DFT results

MgCu₅Al₂ (space group P4/mmm) was studied in DFT (r2SCAN), where its EFG tensor eigenvalue Vzz for Mg equals -0.29 ×10²¹ V/m², its Mg-site field-gradient asymmetry parameter equals 0.00, its Mg quadrupolar coupling magnitude equals 1.42 MHz and its highest zero-field quadrupole resonance frequency of the Mg nuclei equals 0.426 MHz.

Pt4Ag (space group R-3m) was studied in DFT (r2SCAN), where its bulk elastic modulus equals 229 GPa.

Within r2SCAN+U, InPuO₄ (space group Cmmm) is found to have an E_form of -2.52 eV atom⁻¹.

Within DFT (r2SCAN), SrRhAuGa₂ (space group P4/nmm) is found to have a volume-normalized absorption cross section of a small nanosphere in water (400–700 nm) of 21 μm²/μm³ and a volume-normalized absorption cross section of a small nanosphere in water (700–1350 nm) of 5.3 μm²/μm³.

Within DFT (r2SCAN), Ca₂AlTiSi₂O₉F (space group P1) is found to have a hole mass 18° off [11̄0] of 3.9 m₀, a hole mass 24° off [111] of 4.6 m₀ and a hole mass 11° off [011̄] of 9.5 m₀.

BaAl₄Te₇ (space group Pmn2₁) was studied in r2SCAN+rVV10, where its energy spacing of the two uppermost valence bands equals 0.00 eV.

Within DFT (r2SCAN), Y₈Pd₂Au (space group C2/m) is found to have a volume magnetization μ0M of 0.029 T and a degree of spin polarisation at the Fermi energy of -3 %.

KHgPdF₆ (space group C2) was studied in DFT (r2SCAN), where its electron effective mass along a direction 8° from [101] equals 14 m₀ and its electron effective mass me* along the b direction equals 26 m₀.